| compound | symmetry | case | functional | mean surface energy [J/m²] | mean tensile surface stress averaged over directions [N/m] |
|---|---|---|---|---|---|
| SmCuSn | P63mc | (10-12) surface, ending in half a plane of Cu over Sn and 2 Sm and, on the other side, ending in half a plane of Cu over Sn | r2SCAN | 1.19 | 0.7 |